Simulation summary

c-boron nitride, defect pair of substitutional Mg on the B site and substitutional Mg on the B site (MgB–MgB), charge -1, spin 1/2, about C2v symmetry, nucleus: B with 4 N at 1.51 to 1.58 Å, 2.95 Å from the atom with the most spin, mean of 4 alike | HSE06 | quadrupole coupling eQVzz/h of ¹¹B -0.50 MHz | field-gradient asymmetry η 0.81 | net spin on the atom (in its Voronoi cell) -0.004 electrons | net s spin on the atom (in its PAW sphere) -0.001 electrons | net p spin on the atom (in its PAW sphere) -0.003 electrons